Calculated properties

crystal; space group; case; theory; calculated energy gap [eV]
CrI3Rb; C2/m; opposite spins on successive (001) layers; HLE16; 0.0